DFT results

Crystal	Symmetry	Theory	Mean Bader basin volume (Y) [Å³]	Mean Bader basin volume (Ni) [Å³]	Mean Bader basin volume (Ge) [Å³]
orthorhombic Y4Ni3Ge	Pmm2	r²SCAN	17.0	24.0	27.5